the gas-phase dissociative electron attachment e⁻ + Sn(O)Me2 → SnMe2⁻ + O; ωB97M-V//ωB97X-D3(BJ) (remark: not checked against measurements); thermochemical threshold at 0 K: 2.84 eV